First-principles data

r²SCAN gives a Ga atom (bonded to 4 O; 2.91 Å from the defect) at interstitial H (charge -1; as H on metal; nearest metals Zn at 1.6 Å, Ga at 1.8 Å, Ga at 2.4 Å, Ga at 2.8 Å and Ga at 2.9 Å) in amorphous In-Ga-Zn oxide (In:Ga:Zn = 1:4:1) (remark: not checked against measurements; a learned potential made the glass; usually not the lowest form at this charge; includes a lasting rearrangement of the glass; without the cell's charged background, about 0.2 eV higher per unit of positive charge; with the core hole its sign may differ) a ΔEB(Ga 1s, initial state) with respect to the pristine-film Ga average of 0.46 eV and a Ga 1s binding energy shift without final-state effects, relative to the same atom in the absence of the defect of 0.10 eV.